{"formula": "Al₀.₂₅Ga₀.₇₅N(0001)–Al₂O₃ interface structure", "case": "Ga atom (bonded to 3 N at 1.92 to 1.95 Å and 1 S at 2.26 Å; bonded to the added S; 1.7 Å into the Al0.25Ga0.75N from the interface at the N face (000-1) of Al0.25Ga0.75N) at an N dangling bond (backed by two Ga and one Al) with S in place of the N (charge 0; 0.6 Å into the Al0.25Ga0.75N from the interface at the N face (000-1) of Al0.25Ga0.75N) in a stack", "xc": "hybrid DFT (HSE06)", "remark": "one small model of the interface; the glass has partly ordered", "ground-state Ga partial charge from intrinsic atomic orbitals [e]": 0.73}
{"formula": "amorphous Al2O3 on amorphous In3GaZn2O8", "case": "Ga atom (bonded to 4 O at 1.81 to 1.86 Å; 3.4 Å from the defect's centre; 0.2 Å into the amorphous In3GaZn2O8 from the interface) at an O vacancy with added NH (charge +6; 0.6 Å into the amorphous In3GaZn2O8 from the interface) in a stack", "xc": "hybrid DFT (HSE06)", "remark": "one small model of the interface; includes a wider rearrangement of the stack; an unsure alignment; atoms move off their sites; the passivant doesn't stay bonded at the defect", "ground-state Ga partial charge from intrinsic atomic orbitals [e]": 1.12}
{"formula": "SiO₂/GaN system (polar GaN orientations)", "case": "Ga atom (bonded to 3 O at 1.76 to 2.05 Å and 1 N at 1.96 Å; 1.8 Å from the defect's centre; 1.4 Å into the amorphous SiO2 from the interface at the N face (000-1) of GaN) at an O vacancy (charge +2; 1.7 Å into the amorphous SiO2 from the interface at the N face (000-1) of GaN) in a stack", "xc": "hybrid DFT (HSE06)", "remark": "one small model of the interface; atoms move off their sites", "ground-state Ga partial charge from intrinsic atomic orbitals [e]": 1.07}
{"formula": "Al₀.₂₅Ga₀.₇₅N grown pseudomorphically on GaN(0001)", "case": "Ga atom (bonded to 3 N at 1.86 to 1.87 Å; 2.4 Å from the defect's centre; 4.3 Å into the GaN from the interface at the N face (000-1) of GaN) at an N vacancy (charge +3; 3.6 Å into the GaN from the interface at the N face (000-1) of GaN) in a stack", "xc": "hybrid DFT (HSE06)", "remark": "one small model of the interface; the alloy is an ordered stand-in", "ground-state Ga partial charge from intrinsic atomic orbitals [e]": 0.88}